Q: What does PBE give for Zn2NiO3 (P-3m1, No. 164) (-2% (0001) biaxial strain)?
A: The magnetization M is 0.00 μ_B/atom.

Task: estimate the PBEsol result for Co3GeSnS2 (R-3m, No. 166) (magnetic ordering: ferromagnetic).
Answer: magnetization M 0.07 μ_B/atom

Q: What does LDA give for CoAl (R-3m) (spins ferromagnetic)?
A: The magnetization M is 0.22 μ_B/atom.

Task: estimate the PBEsol result for Gd2Ru3Fe3Si4 (P2/m, No. 10) (remark: doubtful).
Answer: magnetization M 0.83 μ_B/atom

Q: What does r2SCAN give for Pb2TiVS6 (Pmm2, No. 25)?
A: The magnetization M is 0.10 μ_B/atom.

Task: estimate the LDA result for MnPd2Al (Fm-3m, No. 225) (lattice parameters set to MnCu2Al values).
Answer: magnetization M 0.92 μ_B/atom

Q: What does LDA+U give for MnO2 (P42nm, No. 102)?
A: The magnetization M is 0.00 μ_B/atom.

Task: estimate the LDA result for MgMn6Ga6 (P6/mmm, No. 191) (remark: doubtful).
Answer: magnetization M 0.48 μ_B/atom

Task: estimate the r2SCAN result for OsNi2Si (Fm-3m) (on the lattice of MnNi2Si).
Answer: magnetization M 0.00 μ_B/atom

Q: What does PBE give for NiPt3Pd2Au2 (Fmm2, No. 42) (+1.5% (010) biaxial strain)?
A: The magnetization M is 0.22 μ_B/atom.

Task: estimate the PBE result for Na2NiTiO4 (P2/m, No. 10).
Answer: magnetization M 0.25 μ_B/atom

Task: estimate the PBE+U result for Na2Ni2B2O7 (Cc, No. 9).
Answer: magnetization M 0.00 μ_B/atom

Q: What does r2SCAN give for Cs2MoZnF6 (Fm-3m, No. 225)?
A: The magnetization M is 0.20 μ_B/atom.

Q: What does PBE give for BaCo2As2 (I4/mmm, No. 139)?
A: The magnetization M is 0.07 μ_B/atom.

Task: estimate the SCAN result for rhombohedral LaFeO3 (R-3c, No. 167) (magnetic ordering: ferromagnetic).
Answer: magnetization M 0.96 μ_B/atom
As measured, LaFeO3 (orthorhombic perovskite, Pnma) has a saturation moment per atom of 0.0088 μB (single crystal, in a saturating field, weak ferromagnetic moment of canted antiferromagnet, bulk).

Q: What does PBEsol give for SrFeO2 (P4/mmm, No. 123)?
A: The magnetization M is 1.00 μ_B/atom.

Task: estimate the BLYP result for FeCo2Ni (I4/mmm, No. 139).
Answer: magnetization M 1.62 μ_B/atom

Task: estimate the PBE result for H2PbFe2As2O10 (C2/m) (spins ferromagnetic).
Answer: magnetization M 0.59 μ_B/atom

Q: What does LDA give for MnFePtNi (Pmmm) (-3% uniaxial strain along [100])?
A: The magnetization M is 1.75 μ_B/atom.

Task: estimate the PBE result for YTiFe11C (Imm2, No. 44).
Answer: magnetization M 1.53 μ_B/atom

Task: estimate the r2SCAN result for Mn2SSe (R-3m, No. 166).
Answer: magnetization M 0.00 μ_B/atom

Task: estimate the PBE+D3 result for CuCl2 (P-3m1, No. 164).
Answer: magnetization M 0.33 μ_B/atom

Task: estimate the PBE result for Sr3ZnIrO6 (R-3c, No. 167).
Answer: magnetization M 0.09 μ_B/atom

Task: estimate the PBE+U result for Ba5Ni2CrO10 (I4/mmm, No. 139).
Answer: magnetization M 0.22 μ_B/atom